Task: estimate the DFT-r2SCAN result for ScHfAu6 [Pmm2, No. 25].
Answer: reflectivity at 450 nm 42 %, reflectivity at 550 nm 51 %, reflectivity at 633 nm 54 % and reflectivity at 650 nm 54 %

Q: What does DFT-r2SCAN give for CaHf(AsO4)2 [C2/m, No. 12]?
A: The bulk modulus is 62 GPa.

Task: estimate the DFT-r2SCAN result for WNi9Sn2 [P4/mmm, No. 123].
Answer: number of electrons in occupied 5d states per W atom 5.0, occupied W 5d band center relative to the Fermi level -4.16 eV, number of electrons in occupied 3d states per Ni atom 8.9, occupied Ni 3d band center relative to the Fermi level -2.33 eV, number of electrons in occupied 5s states per Sn atom 1.4 and occupied Sn 5s band center relative to the Fermi level -8.94 eV

Q: What does r²SCAN+U give for Zn2Cr5(PO4)6 [P-1]?
A: The number of electrons in occupied 3d states per Zn atom is 9.9, the Zn 3d-band center vs. VBM (occupied states) is -6.77 eV, the number of electrons in occupied 3d states per Cr atom is 4.1, the Cr 3d-band center vs. VBM (occupied states) is -4.04 eV, the number of electrons in occupied 3p states per P atom is 1.0 and the P 3p-band center vs. VBM (occupied states) is -8.04 eV.

Q: What does DFT-r2SCAN give for FePd2Au [P4/mmm, No. 123]?
A: The orbital-resolved DOS at EF for Fe 3d (eV⁻¹ per Fe atom) is 0.73, the orbital-resolved DOS at EF for Pd 4d (eV⁻¹ per Pd atom) is 0.13 and the orbital-resolved DOS at EF for Au 5d (eV⁻¹ per Au atom) is 0.035.

Task: estimate the DFT-r2SCAN result for Fe2Te3S [Pm].
Answer: elastic constant C44 30.2 GPa, elastic constant C55 30.4 GPa, elastic constant C66 24.6 GPa, elastic constant C15 15.8 GPa, elastic constant C25 5.6 GPa and elastic constant C35 21.8 GPa

Q: What does r²SCAN+rVV10 give for CaAg2BiSb [P4/nmm]?
A: The orbital-resolved DOS at EF for Ca 3d (eV⁻¹ per Ca atom) is 0.099, the orbital-resolved DOS at EF for Ag 4d (eV⁻¹ per Ag atom) is 0.045, the orbital-resolved DOS at EF for Bi 6s (eV⁻¹ per Bi atom) is 0.053, the orbital-resolved DOS at EF for Bi 6p (eV⁻¹ per Bi atom) is 0.46, the orbital-resolved DOS at EF for Sb 5s (eV⁻¹ per Sb atom) is 0.008 and the orbital-resolved DOS at EF for Sb 5p (eV⁻¹ per Sb atom) is 0.26.

Task: estimate the DFT-HSE06 result for LiBrO3 [P21, No. 4].
Answer: calculated band gap 6.4 eV